r²SCAN+rVV10 run on PbZn4S4Te (space group R3m) finished: calculated band gap = 0.00 eV